Simulation summary

Crystal; Space group; System; Method; Remark; Result
NbVO5; Pnma; -; DFT-HSE06; -; "calculated widest gap in the density of states around EF 3.272 eV; calculated HOMO-LUMO energy gap ΔEHL 3.272 eV"
Ba2ZnN2; I4/mmm; neutral O interstitial, simulation box of 25 atoms; PBE0; doubtful: the moment doesn't fit the electron count, so bands are partly filled on this k-mesh; "calculated widest gap in the density of states around EF 0.688 eV; calculated HOMO-LUMO energy gap ΔEHL 0.000 eV; net spin magnetic moment per cell 1.749 Bohr magnetons; maximum spin magnetic moment on a single atom 0.278 Bohr magnetons"